DFT results

We ran strained cells' levels (r²SCAN, without spin-orbit coupling) on CdAs (space group Pbca, #61) (temperature: 900, bands: hse06, carriers: electrons, doping: 19) and found that its deformation potential Ξ of the conduction band is 3.2 eV. When AuCa2P (space group P21/m, #11) (temperature: 600, bands: hse06, carriers: electrons, doping: 19) is calculated with strained cells' levels (r²SCAN, without spin-orbit coupling), the deformation potential Ξ of the conduction band is 2.2 eV. We ran strained cells' levels (r²SCAN, without spin-orbit coupling) on ordered W0.5Mo0.5Te2 (space group P-6m2, #187) (temperature: 900, bands: hse06, carriers: electrons, doping: 19) and found that its deformation potential Ξ of the conduction band is 2.1 eV. When Hg2GeTe4 (space group I-4) (temperature: 600, bands: hse06, carriers: electrons, doping: 19) is calculated with strained cells' levels (r²SCAN, without spin-orbit coupling), the deformation potential Ξ of the conduction band is 3.4 eV. When NbRbSe3 (space group P212121, #19) (temperature: 600, bands: hse06, carriers: electrons, doping: 19) is calculated with strained cells' levels (r²SCAN, without spin-orbit coupling), the deformation potential Ξ of the conduction band is 1.8 eV. We ran strained cells' levels (r²SCAN, without spin-orbit coupling) on GaCsGe28P4 (space group F-43m, #216) (temperature: 300, bands: hse06, carriers: electrons, doping: 19) and found that its deformation potential Ξ of the conduction band is 3.0 eV. We ran strained cells' levels (r²SCAN, without spin-orbit coupling) on wurtzite beryllium telluride (space group P63mc, #186) (temperature: 900, bands: hse06, carriers: electrons, doping: 19) and found that its deformation potential Ξ of the conduction band is 4.5 eV. When mercury sulfide (space group C2/c, #15) (temperature: 600, bands: hse06, carriers: electrons, doping: 19) is calculated with strained cells' levels (r²SCAN, without spin-orbit coupling), the deformation potential Ξ of the conduction band is 2.8 eV. We ran strained cells' levels (r²SCAN, without spin-orbit coupling) on Hg3Ca3Sb4 (space group I-43d, #220) (temperature: 300, bands: hse06, carriers: electrons, doping: 19) and found that its deformation potential Ξ of the conduction band is 0.9 eV. When MoW5Te12 (space group P-62m, #189) (temperature: 900, bands: hse06, carriers: electrons, doping: 19) is calculated with strained cells' levels (r²SCAN, without spin-orbit coupling), the deformation potential Ξ of the conduction band is 2.7 eV. When Au3AsS3 (space group R3c, #161) (temperature: 600, bands: hse06, carriers: electrons, doping: 19) is calculated with strained cells' levels (r²SCAN, without spin-orbit coupling), the deformation potential Ξ of the conduction band is 0.7 eV. We ran strained cells' levels (r²SCAN, without spin-orbit coupling) on SnIn3Ni4Zr4Li3 (space group R3m, #160) (temperature: 300, bands: hse06, carriers: electrons, doping: 19) and found that its deformation potential Ξ of the conduction band is 0.1 eV.